{"compound": "Ni0.254Al0.746", "space_group": "Fm-3m", "system": "random alloy", "method": "DFT-r2SCAN", "mean nearest neighbour distances (Ni–Ni) [Å]": 2.79, "mean nearest neighbour distances (Ni–Al) [Å]": 2.61, "mean nearest neighbour distances (Al–Al) [Å]": 2.75}